First-principles data

r2SCAN+rVV10 with HSE06 band edges run on cubic Y2Ti2O7 (100)/ferroelectric orthorhombic HfO2 (100) finished: barrier height for holes going from Y2Ti2O7 to HfO2 = -0.91 eV, barrier height for electrons going from HfO2 to Y2Ti2O7 = -2.45 eV
r2SCAN+rVV10 with HSE06 band edges run on monoclinic Ta2O5 (100)/orthorhombic MgSiN2 (010) finished: barrier height for holes going from Ta2O5 to MgSiN2 = -0.60 eV, barrier height for electrons going from MgSiN2 to Ta2O5 = -1.50 eV
HSE run on chalcopyrite ZnSnSb2 (101)/tetragonal CdSnAs2 (101), coincidence cell 2 (remark: not checked against measurements) finished: barrier height for holes going from ZnSnSb2 to CdSnAs2 = 0.59 eV, barrier height for electrons going from CdSnAs2 to ZnSnSb2 = 0.76 eV
r2SCAN+rVV10 with dielectric-dependent hybrid r2SCAN band edges run on chalcopyrite CuAlTe2 (001)/chalcopyrite MgGeAs2 (001), coincidence cell 2 (remark: not checked against measurements) finished: barrier height for holes going from CuAlTe2 to MgGeAs2 = 0.50 eV, barrier height for electrons going from MgGeAs2 to CuAlTe2 = 1.05 eV
HSE run on chalcopyrite AgGaTe2 (110)/chalcopyrite AgAlTe2 (110) (remark: not checked against measurements) finished: barrier height for holes going from AgGaTe2 to AgAlTe2 = 0.24 eV, barrier height for electrons going from AgAlTe2 to AgGaTe2 = -0.65 eV
r2SCAN+rVV10 with HSE06 band edges run on orthorhombic InI (010)/cubic CaSe (100) finished: barrier height for holes going from InI to CaSe = 0.58 eV, barrier height for electrons going from CaSe to InI = -0.85 eV
r2SCAN+rVV10 with HSE06 band edges run on trigonal SnS2 (0001)/rhombohedral LaCuO2 (01-12) finished: barrier height for holes going from SnS2 to LaCuO2 = -0.73 eV, barrier height for electrons going from LaCuO2 to SnS2 = -2.27 eV
r2SCAN+rVV10 with HSE06 band edges run on hexagonal MoSe2 (0001)/cubic BaSe (100) finished: barrier height for holes going from MoSe2 to BaSe = -0.16 eV, barrier height for electrons going from BaSe to MoSe2 = -1.43 eV